Simulation summary

At the r²SCAN level, Al (Fm-3m) (under a constant hydrostatic pressure of 4 GPa, in tension along [111], other stresses relaxed, stress and strain counted from the hydrostatic state) shows a strain enthalpy (at 1% tensile strain) of 0.7 meV/atom, a strain enthalpy (at 2.5% tensile strain) of 4.2 meV/atom, a strain enthalpy (at 5% tensile strain) of 15.8 meV/atom, a strain enthalpy (at 7.5% tensile strain) of 33.6 meV/atom, a strain enthalpy (at 10% tensile strain) of 56.5 meV/atom and a strain enthalpy (at 12.5% tensile strain) of 83.5 meV/atom.